DFT results

* Ir<sub>2</sub>TaTi in Pm, #6: GGA-PBEsol (remark: without LO-TO splitting) highest zone-center phonon 237 cm-1
* Ga<sub>2</sub>Zn<sub>2</sub>O<sub>5</sub> in R3m, #160, under biaxial strain of -1.5% in the (10-10) plane: GGA-PBEsol (remark: without LO-TO splitting) highest zone-center phonon 676 cm-1
* In<sub>2</sub>NP in P3m1, #156, under biaxial strain of -1.5% in the (0001) plane: GGA-PBEsol (remark: without LO-TO splitting) highest zone-center phonon 528 cm-1
* NbSiP in P4/nmm, #129, shear strain of +3% between the [001] and [110] directions: GGA-PBEsol (remark: without LO-TO splitting) highest zone-center phonon 473 cm-1
* ordered Cd<sub>0.5</sub>Mg<sub>0.5</sub>Te in Pmm2, #25: GGA-PBEsol (remark: without LO-TO splitting) highest zone-center phonon 277 cm-1
* AuSiAs in R3m, #160: PET-OMAD-S (machine-learned potential) (remark: without LO-TO splitting) highest zone-center phonon 476 cm-1
* SnSiC in P-3m1, #164, ε_[1-100] = +3%, uniaxial: SevenNet-0 (machine-learned potential) (remark: without LO-TO splitting) highest zone-center phonon 1215 cm-1
* ordered MgGe<sub>0.5</sub>Si<sub>0.5</sub>N<sub>2</sub> in I-4, #82: PET-OMat-S (machine-learned potential) (remark: without LO-TO splitting) highest zone-center phonon 789 cm-1
* ordered Pd<sub>2</sub>Ge<sub>0.5</sub>Si<sub>0.5</sub> in P4/mmm, #123: GGA-PBEsol (remark: without LO-TO splitting) highest zone-center phonon 368 cm-1
* Ta2NbWRu2 in Cmmm, at 5 GPa: r2SCAN meta-GGA (remark: without LO-TO splitting) highest zone-center phonon 248 cm-1
* Y<sub>2</sub>MgGeO<sub>6</sub> in R-3, #148: PET-OMat-S (machine-learned potential) (remark: without LO-TO splitting) highest zone-center phonon 678 cm-1
* InScK<sub>2</sub>O<sub>4</sub> in P2/m, #10, in the K<sub>2</sub>TlInO<sub>4</sub> lattice: r2SCAN meta-GGA (remark: without LO-TO splitting) highest zone-center phonon 489 cm-1
* AlNb2Mo3 in Cmmm: HSE06 hybrid DFT (remark: without LO-TO splitting) highest zone-center phonon 354 cm-1
* MoSi2-type AlAu<sub>2</sub>, under biaxial strain of +2% in the (110) plane: r2SCAN meta-GGA (remark: without LO-TO splitting) highest zone-center phonon 227 cm-1
* Al2Ge2O7 in C2/m: GGA-PBEsol (remark: without LO-TO splitting) highest zone-center phonon 1099 cm-1
* SnTl<sub>2</sub>Te in I-42d, #122: r2SCAN meta-GGA (remark: without LO-TO splitting) highest zone-center phonon 160 cm-1
* CsK4H5 in C2/m, -1.5% biaxial strain in the (001) plane, other dimensions held: r2SCAN meta-GGA (remark: without LO-TO splitting) highest zone-center phonon 782 cm-1
* Hf3S3Se2Te in P3m1: rVV10 (remark: without LO-TO splitting) highest zone-center phonon 303 cm-1
* K2YO6I in Fm-3m, +3% biaxial strain in the (001) plane, other dimensions held: GGA-PBEsol (remark: without LO-TO splitting) highest zone-center phonon 727 cm-1
* CuHg2AlS4 in I-4: r2SCAN meta-GGA (remark: without LO-TO splitting) highest zone-center phonon 431 cm-1
* SrNiPtZn2 in Cmcm: r2SCAN meta-GGA (remark: without LO-TO splitting) highest zone-center phonon 223 cm-1
* Zn<sub>3</sub>Ni<sub>3</sub>Ge in R-3m, #166: HISS (remark: without LO-TO splitting) highest zone-center phonon 290 cm-1
* zinc orthosilicate-III in Pnma, #62, under biaxial strain of -0.5% in the (010) plane: GGA-PBEsol (remark: without LO-TO splitting) highest zone-center phonon 999 cm-1
* Ti3Mo2 in R-3m, +1% biaxial strain in the (0001) plane: r2SCAN meta-GGA (remark: without LO-TO splitting) highest zone-center phonon 250 cm-1
* RbCa2Cl5 in Immm: HSE06 hybrid DFT (remark: without LO-TO splitting) highest zone-center phonon 245 cm-1
* AgLaO<sub>3</sub> in R-3c, #167, in the LaCuO<sub>3</sub> lattice: HSE06 hybrid DFT (remark: without LO-TO splitting) highest zone-center phonon 793 cm-1
* Bi<sub>4</sub>Sb<sub>2</sub>S<sub>3</sub> in P-3m1, #164: DFT-LDA (remark: without LO-TO splitting) highest zone-center phonon 219 cm-1
* Cd2SnSiAs4 in I-42m: HSE12s (remark: without LO-TO splitting) highest zone-center phonon 405 cm-1
* Ca2HgGe in Fm-3m: HSE06 hybrid DFT (remark: without LO-TO splitting) highest zone-center phonon 181 cm-1
* WSrMg<sub>2</sub>O<sub>6</sub> in C2/m, #12: PET-MAD-S 1.6 (machine-learned potential) (remark: without LO-TO splitting) highest zone-center phonon 867 cm-1
* Mg<sub>7</sub>CaO<sub>8</sub> in P3m1, #156: r2SCAN meta-GGA (remark: without LO-TO splitting) highest zone-center phonon 590 cm-1
* Al<sub>2</sub>Ga<sub>3</sub>N<sub>4</sub>Sb in R3m, #160: GGA-PBEsol (remark: without LO-TO splitting) highest zone-center phonon 768 cm-1